[r2SCAN+rVV10] adsorbate-free W(110), surface W atom (bonded to H and 10 W, and to 2 C and Ru of the adsorbate; 0.3 Å above the adsorbate-free surface's top heavy atom) beside intact adsorbed RuCpEt(CO)2, coverage 0.88 per nm²: internuclear distance of the tungsten-hydrogen bond = 1.92 Å, lower end of the W–W bond-length range = 2.68 Å, max. W-W bond distance = 3.31 Å, shortest surface–adsorbate W–C distance = 2.39 Å, distance from W to its farthest bonded C neighbour in the adsorbate = 2.47 Å, substrate–adsorbate bond distance d(W–Ru) = 2.76 Å